First-principles data

r²SCAN predicts that the (11-20) face of rhombohedral Al5P3As2 [R3m] (d_slab = 3.9 Å) (remark: doubtful: it includes the strain energy of another functional's geometry) has a surface energy σ of 0.76 J m-2.

PBE predicts that the (010) surface of CaF2 [Pnma] (3.6 Å film) has an ionization potential of 9.16 eV. In the lab, CaF2 (Fm-3m) shows an ionisation energy of 11.96 eV (printed as work function, counted from valence band top).

PBEsol gives triclinic Pb2BiSb3O6S6 [P1] a Debye temperature from elastic wave velocities of 246.1 K.

PBEsol gives a neutral Al-on-P antisite (next to 1 Al and 3 In) in In2GaAlP4 [P3m1] (32-atom cell) an average outward relaxation of the first-neighbor shell around the defect of 0.103 angstrom and a largest host-atom relaxation distance of 0.284 angstrom.